Computed values

According to harmonic transition-state theory on optB88-vdW//rev-vdW-DF2, the reaction H2O* + I* → HI* + OH* on Si-terminated NiSi2(111) (remark: the same calculation in rev-vdW-DF2 missed its lab check on barriers; no saddle was found on the path) has a common logarithm of the rate constant of the back reaction in s⁻¹ per site, at 300 °C and unit coverages of 12.7. At the harmonic transition-state theory on rev-vdW-DF2 level, the reaction Co(tmeda)Cl* → CoCl* + tmeda* on Co/Si-terminated CoSi(100) precovered with 15.4 Si per nm² (1.56 nm² cell, tmeda: tetramethylethylenediamine) (remark: this method missed its lab check on clean surfaces' barriers; the surface itself rearranges; the layer rearranges into a higher form than its reference, and a lower one may exist; an adsorbed state may be short-lived; the saddle has no imaginary mode on a rigid slab; the layer is metastable; a lower path, on which other bonds change too, may exist; DFT didn't follow the whole path; the saddle is mainly another motion than the bond's breaking) shows a common logarithm of the rate constant of the back reaction in s⁻¹ per site, at 300 °C and unit coverages of 7.2. According to harmonic transition-state theory on RPBE//rev-vdW-DF2, H transfer from adsorbed CpH to the Al-terminated Al3Ta(110) surface to leave adsorbed Cp (remark: a lower minimum than the products' lies just after the saddle) has a common logarithm of the rate constant of the back reaction in s⁻¹ per site, at 300 °C and unit coverages of 6.1. At the harmonic transition-state theory on rev-vdW-DF2 level, splitting of Al(CH3)I* into co-products AlI* and CH3* on the (321) face of molybdenum (remark: this method missed its lab check on barriers; no saddle, as the path falls straight to the products; a reactant or product has no intact minimum) shows a common logarithm of the rate constant of the back reaction in s⁻¹ per site, at 300 °C and unit coverages of 3.3. According to harmonic transition-state theory on optB88-vdW//rev-vdW-DF2, the dissociation of adsorbed Mo(NH)I2 into adsorbed MoNI2 and H on Mo/N-terminated β-Mo2N(001) (remark: the same calculation in rev-vdW-DF2 missed its lab check on barriers) has a common logarithm of the rate constant of the back reaction in s⁻¹ per site, at 300 °C and unit coverages of 1.7. According to harmonic transition-state theory on optB88-vdW//rev-vdW-DF2, the surface reaction CH3C(CH2)NCHCNC(a) → CH3C(CH2)NCHC(a) + CN(a) over Ni-terminated Ni2Si(100) (δ phase, axes b < a < c) (remark: the same calculation in rev-vdW-DF2 missed its lab check on barriers; the surface itself rearranges) has a common logarithm of the rate constant of the back reaction in s⁻¹ per site, at 300 °C and unit coverages of 1.5. According to harmonic transition-state theory on rev-vdW-DF2, the reaction CHC* → CH* + C* on the Si-terminated tetragonal MoSi2(112) surface (remark: this method missed its lab check on barriers; the surface itself rearranges; a much lower path may exist) has a common logarithm of the rate constant of the back reaction in s⁻¹ per site, at 300 °C and unit coverages of 0.4. At the harmonic transition-state theory on RPBE//rev-vdW-DF2 level, the formation of 2 O* from surface-bound O2 on the (0001) facet of Ru with C2H5 already adsorbed at an areal density of 2.9 nm⁻² (1.02 nm² cell) (remark: the layer rearranges into a higher form than its reference, and a lower one may exist; the search may have missed a lower arrangement of the layer; no saddle, as the path falls straight to the products) shows a common logarithm of the rate constant of the back reaction in s⁻¹ per site, at 300 °C and unit coverages of -19.6. According to harmonic transition-state theory on optB88-vdW//rev-vdW-DF2, the elementary step *AlH2(Me-amd) → *AlH2 + *Me-amd on Cu(111) (Me-amd: N,N'-dimethylacetamidinate) (remark: the same calculation in rev-vdW-DF2 missed its lab check on barriers; DFT didn't follow the whole path; a reactant or product has no intact minimum) has a common logarithm of the rate constant of the back reaction in s⁻¹ per site, at 300 °C and unit coverages of 11.8. At the harmonic transition-state theory on optB88-vdW//rev-vdW-DF2 level, the reaction NbF* + H* → Nb* + HF* on Si-terminated NbSi2(10-12) (remark: the same calculation in rev-vdW-DF2 missed its lab check on barriers; the surface itself rearranges; only an estimate, as no saddle converged) shows a common logarithm of the rate constant of the back reaction in s⁻¹ per site, at 300 °C and unit coverages of 13.1. According to harmonic transition-state theory on rev-vdW-DF2, HCOOH* + F* → HCOO* + HF* on Rh(111) (remark: this method missed its lab check on barriers; a lower minimum than the products' lies just after the saddle) has a common logarithm of the rate constant of the back reaction in s⁻¹ per site, at 300 °C and unit coverages of 8.2. According to harmonic transition-state theory on optB88-vdW//rev-vdW-DF2, splitting of surface-bound Co(CH3N(CH3)CH2CHN(CH3)CH3)Cl2 into surface-bound CoCl2 and CH3N(CH3)CH2CHN(CH3)CH3 on cobalt(0001) (remark: the same calculation in rev-vdW-DF2 missed its lab check on barriers; a reactant or product has no intact minimum) has a common logarithm of the rate constant of the back reaction in s⁻¹ per site, at 300 °C and unit coverages of 5.8. At the harmonic transition-state theory on RPBE//rev-vdW-DF2 level, the reaction Si(CH3)3(OC(CF3)(CHC(CF3)(O)))* → hfac* + Si(CH3)3* on Ir(111) (hfac: hexafluoroacetylacetonate) shows a common logarithm of the rate constant of the back reaction in s⁻¹ per site, at 300 °C and unit coverages of -0.2 and a log10 of the fraction of gas-phase collisions with the surface that lead to reaction at 300 °C of -26.6. According to harmonic transition-state theory on RPBE//rev-vdW-DF2, HBr* + * → Br* + H* on N/Ti-terminated TiN(100), with * a surface site (remark: no saddle was found on the path; a reactant or product has no intact minimum) has a common logarithm of the rate constant of the back reaction in s⁻¹ per site, at 300 °C and unit coverages of 2.7. At the harmonic transition-state theory on RPBE//rev-vdW-DF2 level, the reaction Ru(chd)(CO)3* → Ru(chd)(CO)2* + CO* on Al-terminated RuAl(100) (chd: 1,3-cyclohexadiene) (remark: DFT didn't follow the whole path) shows a common logarithm of the rate constant of the back reaction in s⁻¹ per site, at 300 °C and unit coverages of -7.5 and a log10 of the fraction of gas-phase collisions with the surface that lead to reaction at 300 °C of -15.6. According to harmonic transition-state theory on r2SCAN+rVV10//rev-vdW-DF2, dissociation of H from adsorbed SiH3OC(CH3)(CHC(CH3)(O)), leaving SiH2OC(CH3)(CHC(CH3)(O))* with H* also adsorbed, on the Ni/Si-terminated (111) facet of NiSi (remark: the same calculation in rev-vdW-DF2 missed its lab check on barriers; the barrier may be too low, as DFT didn't follow the whole path) has a common logarithm of the rate constant of the back reaction in s⁻¹ per site, at 300 °C and unit coverages of 0.8 and a log10 of the fraction of gas-phase collisions with the surface that lead to reaction at 300 °C of 0.0.